Simulation summary

r²SCAN gives a neutral Ti vacancy (site 1 of 2) in ZrTi3Si8 [Amm2] (36-atom cell) a density of states within about 0.4 eV of the Fermi level of 0.248 states/eV per atom.
GGA-PBEsol gives costibite cobalt antimony sulfide(010) surface [Pmn2_1] (slab thickness = 9.6 Å) (remark: doubtful) a density of states within about 0.2 eV of the Fermi level of 0.317 states/eV per atom.